* a stack of α-In2Se3-type Ga2Se3 (fourfold side up), α-In2Se3-type Ga2Se3 (fourfold side down) and α-In2Se3-type Ga2Se3 (fourfold side down) (bottom to top) in AcBbA BaAcB AbBcA stacking, sites lettered from the bottom, anions in capitals: HSE06-D3(BJ) on r²SCAN+rVV10 geometries (remark: not checked against measurements) dipole potential step (upper vacuum relative to lower vacuum) -1263.9 mV, out-of-plane 2D polarization (positive upward) -11.191 pC/m
* lone antimony adatom on suspended monolayer 1H-WS₂ with one W vacancy and its entire first S coordination shell of six atoms also vacant: r²SCAN+rVV10 (remark: not checked against measurements; the empty opening is metastable; the atom falls into the opening, which then holds it; leaving the opening costs more) energy barrier for passing through the monolayer from the landing site 0.00 eV
* dissociative attachment process e + BCl(OH₂) → Cl⁻ + B(OH₂) in the gas phase: PBE0-D3(BJ)//ωB97X-D3(BJ) (remark: not checked against measurements) thermochemical onset at 0 K 1.51 eV
* Σ7 (21-30)[0001] symmetric tilt grain boundary in hcp Os: RPBE (remark: not checked against measurements) separation energy 5.31 J/m^2
* CH₂CH* → C₂H₂* + H* on Hf/N-terminated HfN(100): RPBE//rev-vdW-DF2 (remark: not checked against measurements; the program warned about an electronic state) reaction energy at infinite separation of the adsorbed species 0.15 eV
* gas-phase dissociation tBuCl⁻ (in loosely held pieces) → CH3CClCH3⁻ + CH3, parent molecule: tert-butyl chloride: ωB97M-V//ωB97X-D3(BJ) (remark: not checked against measurements) dissociation energy (T = 0 K) 3.45 eV
* amorphous Si3N4 with 4.3 NH2 and 4.3 NH per nm², tetrakis(dimethylamido)hafnium adsorbed on a full inhibitor layer of benzotriazole (bound by benzotriazole + NH2* → C6H4N3* + NH3; 3.4 per nm²), 1.16 nm² cell: transition-state theory on HSE06-D3(BJ)//r²SCAN+rVV10 (remark: not checked against measurements; one patch of a glass that a learned potential made; the slab has a lower form; with estimated vibrations) base-10 logarithm of the rate constant for desorption of the intact molecule in s⁻¹ at 150 °C 11.5, base-10 logarithm of the rate constant for desorption of the intact molecule in s⁻¹ at 250 °C 13.0
* B-doped layered hexagonal Al₀.₆₇Sc₀.₃₃N (8.33% of cation sites, layers held flat), stress-free, one quasi-random Al28Sc16B4N48 cell: LDA (remark: not checked against measurements) E − Ewz 101.8 meV per formula unit
* aqueous conversion of [In(H3SiO4)(OH)(H2O)4]⁺ (octahedral, singlet, ligand bound by 1 O, protonated at O ×3) to [In(H3SiO4)(OH)(H2O)5]⁺ (pentagonal bipyramidal, singlet, ligand bound by 1 O, protonated at O ×3), balanced by liquid water; ligand, in any protonation state: silicate: ωB97M-V/SMD//B3LYP-D4 with no outer waters (remark: not checked against measurements) standard Gibbs free energy change at 25 °C 15.3 kJ/mol
* atomic rhodium on the Rh(111) surface precovered with iodine at 4.0 atoms/nm², 1.01 nm² cell: r²SCAN+rVV10//rev-vdW-DF2 (remark: the same calculation in rev-vdW-DF2 missed its lab check on clean surfaces; the slab's lower magnetic state isn't used) formation energy, Rh(s) reference 1.28 eV, ΔE_ads relative to the clean surface (positive = weaker adsorption) -0.34 eV
* gas-phase reaction Be(NEtMe)2 → Be(NHMe)(NEtMe) + C2H4: CCSD(T)//PBE0-D3(BJ) (remark: not checked against measurements) ΔrH(298 K) 78.4 kJ/mol
* second intermediate in the aqueous cleavage of the Si-O bond of Si(OSi(OH)3)F2-OSi(OH)3 (a cluster model of SiO2) by HF, 3 further explicit waters, etchant at 1 mol/L, associative path; at this point: adduct: B3LYP-D4/C-PCM d(Si–O) for the bond to the leaving group 1.897 Å